Calculated properties

Q: What does HSE06+D3(BJ)//r²SCAN+rVV10 give for a supported Rh_6 cluster on bare hex-La2O3(0001) (lowest-energy structure found, unreacted with the surface) (remark: the same calculation in r2SCAN+rVV10 missed its lab check)?
A: The energy released per atom when isolated adatoms aggregate into the cluster (positive if exothermic) is 1.23 eV, the cluster binding energy per atom with respect to atoms in vacuum (> 0 if bound) is 3.36 eV and the energy required to break up into separate 4- and 2-atom clusters on the surface is 2.85 eV.

Task: estimate the ωB97X-D3(BJ) result for the transition state for gas-phase ligand exchange between MoCl4 and GeH4 to give MoHCl3 and GeH3Cl (triplet PES).
Answer: d(Ge–Cl) of the forming bond 2.57 angstrom and Mayer bond order of the developing germanium–chlorine bond 0.38

Task: estimate the RPBE//rev-vdW-DF2 result for the step CH3CH2OH* → CH3CHOH* + H* on hfac-precovered Ru(0001) (1.3 hfac/nm²) (1.59 nm² cell, hfac: hexafluoroacetylacetonate) (remark: the clean surface's cell may differ in width).
Answer: change in transition-state energy from the clean surface, with both energies relative to the gas -0.09 eV

Task: estimate the HSE06 ΔSCF on r²SCAN geometries result for Mg on Ga's site next to Te on As's site in zinc-blende GaAs (F-43m) (charge 0, atom: Te with 3 Ga at 2.65 Å and 1 Mg at 2.75 Å, part of the defect) (remark: such values missed their lab check, which had only other elements; one k-point can split like atoms by about 0.3 eV).
Answer: Te 3d core-level shift with respect to Te_As in the +1 charge state -0.48 eV

Task: estimate the DD-PBE0 on HSE06 geometries result for a H_i-Si_Al pair in theta-aluminum(III) oxide (S = 1/2 center of charge +1 and roughly C1 symmetry, on the Al site coordinated by 4 O at 1.77 Å on average) (remark: this charge is never the stable one).
Answer: integrated spin density summed over all Al sites 0.05 electrons, integrated spin density summed over all H sites 0.48 electrons, integrated spin density summed over all O sites 0.42 electrons and integrated spin density summed over all Si sites 0.05 electrons

Q: What does TASK on r²SCAN geometries give for Si3Ge (P-4m2) with Ga on 1.56% of the Ge sites (1.9×10²⁰ cm⁻³) (ordered alloy, periodic array of neutral dopants, at the undoped r2SCAN lattice, no spin-orbit coupling) (remark: not checked against measurements)?
A: The valence band maximum relative to the Fermi level in the undoped crystal with the same hole density and a uniform neutralising background is 0.138 eV.

Task: estimate the r²SCAN+rVV10//rev-vdW-DF2 result for the fragmentation of surface-bound HfCp(N(CH3)2)3 into Hf(N(CH3)2)3 and cyclopentadienyl adsorbates on the hafnium/nitrogen-terminated (100) facet of HfN (remark: the same calculation in rev-vdW-DF2 missed its lab check; a much lower path may exist; only an estimate, as no saddle converged).
Answer: forward barrier E_a,fwd, referenced to the adsorbed reactant 1.35 eV and apparent activation barrier, referenced to the gas-phase reactant -1.65 eV

Q: What does PBEsol on HSE06 geometries give for a H_i-C_O pair in polar orthorhombic hafnium(IV) oxide (Pca21) (charge 0, spin 1/2, on the O site with 3 Hf at a mean 2.10 Å, about C1 symmetry, nucleus: Hf with 6 O at 2.07 to 2.22 Å, 1 C at 2.14 Å and 1 H at 2.55 Å, 2.14 Å from the atom with the most spin) (remark: this charge is never the stable one; the electron may be partly the host's own)?
A: The Voronoi spin population of the atom is 0.008 electrons.

Q: What does r2SCAN give for Al on Hf's site next to Y on Zr's site in HfZrO4 (Pc) (polar orthorhombic phase, Hf and Zr in alternate (001) planes, charge -2) (remark: such values missed their lab check)?
A: The initial-state O 1s core-level shift ΔE_B with respect to the perfect crystal for the atom at 1.1 Å from the defect centre is -0.83 eV, the initial-state O 1s core-level shift ΔE_B with respect to the perfect crystal for the atom at 1.8 Å from the defect centre is -0.40 eV, the initial-state O 1s core-level shift ΔE_B with respect to the perfect crystal for the atom at 2.4 Å from the defect centre is -0.65 eV, the initial-state O 1s core-level shift ΔE_B with respect to the perfect crystal for the atom at 2.7 Å from the defect centre is -0.50 eV, the initial-state O 1s core-level shift ΔE_B with respect to the perfect crystal for the atom at 2.8 Å from the defect centre is -0.57 eV and the initial-state O 1s core-level shift ΔE_B with respect to the perfect crystal for the atom at 3.0 Å from the defect centre is -0.43 eV.

Q: What does rev-vdW-DF2//r²SCAN+rVV10 give for hydroxylated MgO(111) (13.1 bridging OH/nm²) after OH → F exchange at 6.6 sites per nm² (simulation cell with a 0.92 nm² cross-section parallel to the surface)?
A: The shift of the vacuum level from the unmodified surface, relative to the potential deep in the slab is 1.77 eV.

Task: estimate the LDA result for layered hexagonal (held flat) Zn0.67Mg0.33O with Y on 12.5% of the cation sites and compensating vacancies on 6.25% of the cation sites (stress-free, one quasi-random Zn23Mg16Y6O48 cell) (remark: not checked against measurements).
Answer: E − E_wz 15.9 meV per formula unit

Q: What does HSE06 on r²SCAN geometries give for an O atom (bonded to 1 In, 1 Ga and 1 Zn; 3.83 Å from the defect) at an O vacancy holding one H (charge +1; as H on metal; the missing O was bonded to 1 Ga and 3 Zn; nearest metals Ga at 1.8 Å, Zn at 2.1 Å, Zn at 2.4 Å, Zn at 2.5 Å and In at 3.2 Å) in amorphous In-Ga-Zn oxide (In:Ga:Zn = 3:2:1) (remark: such values missed their lab check; a learned potential made the glass)?
A: The ¹⁷O quadrupole coupling constant (C_Q) is 5.20 MHz.

Q: What does PBEsol on HSE06 geometries give for a v_N-Mn_Ga pair in wurtzite gallium mononitride (P63mc) (net charge -1, spin quantum number 2, approx. C1 local symmetry) (remark: may be spin-contaminated)?
A: The integrated spin density summed over all Ga sites is -0.06 electrons, the integrated spin density summed over all Mn sites is 3.87 electrons and the integrated spin density summed over all N sites is 0.19 electrons.

Q: What does ωB97M-V/C-PCM//B3LYP-D4 give for the aqueous cleavage of the Si-O bond of SiF-O at a corner of the prism Si6O9, on the edge between its two triangles, whose other corners bear H (a cluster model of SiO2) by F⁻ (associative pathway, 3 additional explicit waters, etchant concentration 1 mol/L) (remark: this method missed its lab check; the change with temperature is unreliable)?
A: The log10(k_Eyring/s⁻¹) per bond at 80 °C with 1 mol/L etchant is 3.5.

Q: What does r2SCAN give for the point defect Mn_Al in zinc-blende aluminum monophosphide (F-43m)?
A: The number of unpaired electrons per defect of charge +1 is 3, the number of unpaired electrons per defect of charge 0 is 4, the number of unpaired electrons per defect of charge -1 is 5, the on-site magnetic moment of Mn in the +1 charge state, integrated over the PAW sphere is 3.51 Bohr magnetons, the on-site magnetic moment of Mn in the 0 charge state, integrated over the PAW sphere is 3.88 Bohr magnetons and the on-site magnetic moment of Mn in the -1 charge state, integrated over the PAW sphere is 4.18 Bohr magnetons.

Task: estimate the optB88-vdW//rev-vdW-DF2 result for Ti(CH3CH(CH2)O)(CH3CH(CH3)O)3 adsorbed on Si/Ti-terminated C54-TiSi2(131) (axes a < b < c) (remark: the same calculation in rev-vdW-DF2 missed its lab check).
Answer: energy of formation from Ti(s), CH4(g), H2O(g) and H2(g) 0.29 eV